DFT results

[r2SCAN meta-GGA] Be3Ir on amorphous HfO2 (remark: a learned potential made the glass): separated-electrode WF = 3.94 eV, work of adhesion Wad for rigid separation = 3.76 J/m²
[r2SCAN meta-GGA] IrSr on amorphous HfO2 (remark: a learned potential made the glass): separated-electrode WF = 2.58 eV, work of adhesion Wad for rigid separation = 2.56 J/m²
[r2SCAN meta-GGA] Hf on a-HfO2 (remark: a learned potential made the glass): separated-electrode WF = 3.56 eV, work of adhesion Wad for rigid separation = 3.94 J/m²
[r2SCAN meta-GGA] GaTi on a-Al2O3 (remark: a learned potential made the glass): separated-electrode WF = 3.87 eV, work of adhesion Wad for rigid separation = 1.50 J/m²
[r2SCAN meta-GGA] TiN on a-HfSiO4 (remark: a learned potential made the glass): separated-electrode WF = 3.10 eV, work of adhesion Wad for rigid separation = 1.85 J/m²
[r2SCAN meta-GGA] Ba3Al on a-HfO2 (remark: a learned potential made the glass): separated-electrode WF = 2.32 eV
[r2SCAN meta-GGA] MoN on amorphous HfSiO4 (remark: a learned potential made the glass): separated-electrode WF = 4.01 eV, work of adhesion Wad for rigid separation = 1.44 J/m²
[r2SCAN meta-GGA] AuW on a-HfO2 (remark: a learned potential made the glass): separated-electrode WF = 4.58 eV, work of adhesion Wad for rigid separation = 0.936 J/m²
[r2SCAN meta-GGA] Ba3Au on amorphous Al2O3 (remark: a learned potential made the glass): separated-electrode WF = 2.29 eV
[r2SCAN meta-GGA] HfSi3 on amorphous ZrO2 (remark: a learned potential made the glass): separated-electrode WF = 4.31 eV, work of adhesion Wad for rigid separation = 1.76 J/m²
[r2SCAN meta-GGA] Pt3Ni on amorphous ZrO2 (remark: a learned potential made the glass): separated-electrode WF = 5.24 eV, work of adhesion Wad for rigid separation = 1.74 J/m²
[r2SCAN meta-GGA] BeHf on a-Al2O3 (remark: a learned potential made the glass): separated-electrode WF = 3.68 eV, work of adhesion Wad for rigid separation = 3.49 J/m²